DFT results

| crystal | case | functional | remark | anharmonic wavenumber (Morse estimate) [cm-1] |
|---|---|---|---|---|
| α-cristobalite SiO₂(101) with a single-silanol density of 4.9 nm⁻² | band of the O-H stretch of weakly hydrogen-bonded OH bonded to Si (one mode per cell) at the reacting site before the step La-O-H* + Hf(NMe2)4 → La-O-Hf(NMe2)3* + HNMe2 (earlier: LaCp3 binds at O-H and loses Cp as CpH, then H2O replaces the grafted group's Cp with OH, releasing CpH (twice)), 1.6 nm² per periodic cell | r2SCAN+rVV10 | such values missed their lab check in r2SCAN+rVV10; other bonds also changed, which the equation doesn't show; rough for a hydrogen-bonded group | 3579 |
| GaN(10-10), with one NH2 on each top Ga and one H on each top N | band of the N-H stretch of weakly hydrogen-bonded NH bonded to three Ga (one mode per cell) at the reacting site before the step N-H* + HfCl4 → N-HfCl3* + HCl, 1.0 nm² cell | r2SCAN+rVV10 | rough for a hydrogen-bonded group | 3158 |
| hydroxylated α-Al₂O₃(0001) surface with 15.3 bridging OH groups per nm² | band of the O-H stretch of weakly hydrogen-bonded OH bonded to two Al (the lower in wavenumber of 2 such; one mode per cell) at the reacting site before the step O-SiMe3* + AlMe3 → O-AlMe2* + SiMe4 (earlier: SiMe3(NMe2) binds at O-H and loses NMe2 as HNMe2), 1.4 nm² per periodic cell | r2SCAN+rVV10 | such values missed their lab check in r2SCAN+rVV10; rough for a hydrogen-bonded group | 3662 |
| β-Si3N4(0001) with 6.0 NH2 and 6.0 NH per nm² | band of the N-H stretch of hydrogen-bonded NH2 bonded to Si (the lower in wavenumber of 2 such; one mode per cell) at the reacting site before the step N-H* + N-Hf(NH2)3* → (N)2Hf(NH2)2* + NH3 (earlier: HfCl4 binds at N-H and loses Cl as HCl, then NH3 replaces the grafted group's Cl with NH2, releasing HCl (three times)), 1.5 nm² cell | r2SCAN+rVV10 | such values missed their lab check in r2SCAN+rVV10; rough for a hydrogen-bonded group | 3013 |